Calculated properties

DFT (r2SCAN) gives monoclinic Cs2CaSnO4 [P2/m, no. 10] a Cs-site bond length averaged over the 6 nearest neighbours of 3.043 Å. hybrid DFT (HSE06) gives Cs2LaYO4 [P2/m] a Cs-site bond length averaged over the 6 nearest neighbours of 3.110 Å. DFT (PBEsol) predicts that monoclinic ordered CsI1.5Br0.5 [C2/m, no. 12] has a Cs-site bond length averaged over the 6 nearest neighbours of 3.808 Å.